First-principles data

La<sub>3</sub>Si<sub>2</sub> in P4/mbm, no. 127 was studied in DFT (r2SCAN), where its net moment equals 0.1 μB/atom.